Calculated properties

Q: What does DFT-PBE give for V_{F}^× (site 1 of 2) in Li2TiF6 (P4_2/mnm) (periodic cell with 36 atoms)?
A: The average outward relaxation of the first-neighbor shell around the defect is 0.288 angstrom and the maximum displacement of a host atom from its unrelaxed position is 0.375 angstrom.